GGA-PBEsol predicts that a Hg-for-In substitution (Hg_{In}) in Ca5In2 (space group C2/c) (1 in 8) has a DOS within ~0.4 eV of EF of 0.715 states/eV per atom.

CHGNet 0.3.0 (machine-learned potential) predicts that a (110) slab of GaVO4 (gallium orthovanadate) (space group Cmcm) (13.8 Å film) has a surface energy γ of 1.3 J/m^2.

r²SCAN predicts that a Mo-for-Mg substitution (Mo_{Mg}) in chalcopyrite magnesium silicon diphosphide (6.25% Mo) has a cell parameter a of 5.675 angstrom, a lattice constant c of 10.33 angstrom, a mean distance between the dopant and its 4 nearest neighbours of 2.373 angstrom and a ΔV/V (per-atom volumes) of -0.316 %.

LDA gives Sn4SbAs2 (space group I-42m) (remark: doubtful: it includes the strain energy of another functional's geometry) an E_f of 0.0 eV per atom.

HSE gives a neutral La-on-Ru antisite defect (La_{Ru}) (next to 3 In and 6 La) in LaRuIn (space group P31m) (27-atom cell, from the pure elements) (remark: doubtful: it includes the strain energy of another functional's geometry) an E_form of 0.9 eV.

r²SCAN predicts that Ga2AlAsS3 (space group Cm) has an E_f of -0.8 eV per atom.

HSE predicts that the (010) surface of RbK2I3 (space group Immm) (10.7 Å film) has an IP of 6.3 eV.

PET-OMat-S (machine-learned potential) predicts that VPtGa (space group I4mm) (remark: without LO-TO splitting) has a highest Γ-point phonon frequency of 280 cm^-1.